crystal	symmetry	case	measured	theory	result
monoclinic Pd3Se3SCl2	Cm, monoclinic	-	-	r2SCAN+rVV10	density 5.73 g/cm³; energy above competing phases 35 meV/atom; cohesive energy 3.47 eV/atom
NaLi2LuP2	P-3m1	-	-	r²SCAN	bulk modulus 43 GPa
cubic Sc3GaN	Pm-3m, cubic	-	-	PBE	density 4.30 g/cm³; energy above competing phases -104 meV/atom; cohesive energy 5.21 eV/atom; states at Fermi level 0.45 per eV per atom
CsAlF4	P-62m	-	-	DD-r2SCANH with spin-orbit coupling	theoretical band gap 12.85 eV
tetragonal Ni5Be3BiTe	P4/nmm, tetragonal	-	-	r2SCAN+rVV10	density 8.06 g/cm³; cohesive energy 4.40 eV/atom; states at Fermi level 0.41 per eV per atom
triclinic KHgScO3	P-1, triclinic	-	-	r²SCAN	volume 15.7 Å³ per atom
trigonal CaBeSbH	P3m1, trigonal	-	-	HSE06	volume 17.2 Å³ per atom
triclinic La2MgCrO6	P-1, triclinic	-	-	r²SCAN	theoretical least direct gap 0.50 eV
cubic LiCuS	F-43m, cubic	-	-	PBE	volume 14.4 Å³ per atom
triclinic CdCrO3(SO4)	P-1, triclinic	-	-	r²SCAN	theoretical least direct gap 2.79 eV
BaMgNH	R-3m	-	-	r²SCAN	density 4.33 g/cm³; cohesive energy 3.32 eV/atom
NbCI	Pmmn	-	-	r2SCAN+rVV10	magnetic moment 0.00 μB per atom
Pd2Au7P	P-6m2	-	-	r²SCAN	formation energy -0.09 eV per atom
tetragonal La3MnN5	I4/mcm, tetragonal	double counting: following, kelvin: 600	-	PBEsol+DMFT at 600 K	magnetic ions' share of the states at the poorer edge of the gap by DMFT, taken as 0 if there is no gap or a wide band sets it 0.0 %
L10 PtZn	P4/mmm	-	-	PBE	density 14.82 g/cm³; energy above competing phases -116 meV/atom; cohesive energy 3.88 eV/atom; states at Fermi level 0.23 per eV per atom
hexagonal LiCrO3F	P6_3mc, hexagonal	-	-	r2SCAN+rVV10	magnetic moment 0.00 μB per atom
gamma-LiIO3	-	-	LiIO3 (P63): optical gap 4.0 eV (single crystal, approximate one-photon absorption edge)	r²SCAN	theoretical band gap 4.27 eV
orthorhombic CsBaF3	Pnma, orthorhombic	-	-	HSE06	formation energy -3.47 eV per atom
RbKO	Pnma	-	-	r²SCAN	electronic permittivity by r2SCAN 3.19
hexagonal TiPdGe	P-62m, hexagonal	-	-	r²SCAN	magnetic moment 0.00 μB per atom
K2Na13Bi5	Immm	-	-	r2SCAN+rVV10	formation energy -0.50 eV per atom
Au4Al	P4/mcc	-	-	r²SCAN	magnetic moment 0.00 μB per atom
hexagonal TlScS2	P6_3/mmc, hexagonal	-	-	HSE06, on r2SCAN's cells	HSE06 gap's change for 1% of stretch in the plane 40 meV
orthorhombic YMoN3	Pnma, orthorhombic	-	-	r²SCAN	volume 14.7 Å³ per atom